{"compound": "zinc monoxide (ZnO)", "space_group": "I4cm, #108", "system": "substitutional Ga on the Zn site, 1 in 16", "method": "HSE06 hybrid DFT", "calculated widest gap near the Fermi level [eV]": 2.409, "calculated gap between filled and empty levels [eV]": 0.000, "experiment": "undoped ZnO (phase not stated): band gap = 3.2 eV (near room temperature)"}
{"compound": "sylvanite (AuAgTe₄)", "method": "DFT (PBEsol)", "calculated gap between filled and empty levels [eV]": 0.000}